First-principles data

At the r2SCAN+rVV10 level, LiC₃O₃N₃H₃Cl in R3m, no. 160 (remark: has imaginary modes) shows a most imaginary phonon frequency of -30 cm-1 and a highest phonon frequency of 3223 cm-1.
Measurements on CaO (Fm-3m) find a zone-centre LO phonon of 577 cm⁻¹. At the r2SCAN meta-GGA level, calcium oxide in Pm3̄m, no. 221 (remark: has imaginary modes) shows a most imaginary phonon frequency of -128 cm-1, a highest phonon frequency of 540 cm-1 and a highest longitudinal phonon frequency at gamma of 540 cm-1.
According to r2SCAN meta-GGA, K3 O4 Sb1 in P2/c, no. 13 (remark: has imaginary modes) has a most imaginary phonon frequency of -44 cm-1, a highest phonon frequency of 639 cm-1 and a highest longitudinal phonon frequency at gamma of 639 cm-1.
At the r2SCAN meta-GGA level, O24 P6 Sn5 in R3̄, no. 148 (remark: has imaginary modes) shows a most imaginary phonon frequency of -42 cm-1, a highest phonon frequency of 1251 cm-1 and a highest longitudinal phonon frequency at gamma of 1250 cm-1.
According to r2SCAN+U, Al1 F6 Fe1 In1 in C2, no. 5 (remark: has imaginary modes) has a most imaginary phonon frequency of -41 cm-1, a highest phonon frequency of 638 cm-1 and a highest longitudinal phonon frequency at gamma of 638 cm-1.
According to r2SCAN meta-GGA, Bi6 Mo1 O12 in R3̄, no. 148 (remark: has imaginary modes) has a most imaginary phonon frequency of -26 cm-1 and a highest phonon frequency of 777 cm-1.
At the r2SCAN+rVV10 level, Ba3 O1 Si1 in Imma, no. 74 (remark: has imaginary modes) shows a most imaginary phonon frequency of -24 cm-1.
According to r2SCAN meta-GGA, Co1 Ti2 in Fd3̄m, no. 227 (remark: has imaginary modes) has a most imaginary phonon frequency of -57 cm-1 and a highest phonon frequency of 308 cm-1.